DFT results

[GGA-PBEsol] LaMnSi2 (001) surface (Cmcm, no. 63), d_slab = 4.0 Å: mean distance to the nearest neighbour = 2.542 Å, distance between the film's outermost nuclei = 2.131 Å, shortest distance between two atoms = 2.374 Å